First-principles data

formula & symmetry & method & ΔEf [eV atom⁻¹] \\
\hline
Ba3Ti2SnO9 & Cmmm & SevenNet-0 (machine-learned potential) & -2.83 \\